GGA-PBEsol predicts that a neutral vacancy on the selenium sublattice in Al₂MgSe₄ (I4̄) (vs. pure elements, 56 atoms/cell) has an energy of formation of 3.19 eV. AM05 gives neutral antisite thallium on the yttrium sublattice in Cl₆NaTl₂Y (R3̄) (vs. pure elements, 40 atoms/cell) (remark: doubtful: it includes the strain energy of another functional's geometry) an energy of formation of 6.54 eV. r²SCAN predicts that neutral antisite palladium on the gallium sublattice in ordered PdGa₀.₂₅Al₀.₇₅ (R3) (vs. pure elements, 32 atoms/cell) has an energy of formation of 1.26 eV. HSE06 predicts that a neutral vacancy on the titanium sublattice in TiW₆ (R3̄m) (Ti-rich limit, 28-atom supercell) (remark: doubtful: it includes the strain energy of another functional's geometry) has an energy of formation of 4.92 eV.